Computed values

Compound & Space group & System & Theory & Remark & Formation energy relative to the most stable B site in the extreme Si-rich limit, where a native defect has zero formation energy [eV] \\
\hline
vanadium disilicide & P6222, No. 180 & B substituting for V in an off-center position & r2SCAN & not checked against measurements; only metastable, as the same atoms are lower as a pair & 0.96 \\